DFT results

formula, symmetry, functional, remark, enthalpy of mixing ΔH_mix from the I4/mcm end members KInTe₂ and NaInTe₂ [meV per atom]
ordered K₀.₂₅Na₀.₇₅InTe₂, No. 89, PBEsol+D3(BJ), doubtful: it includes the strain energy of another functional's geometry, 3.092
ordered K₀.₅Na₀.₅InTe₂, No. 97, PET-OMAD-S (machine-learned potential), -, 6.040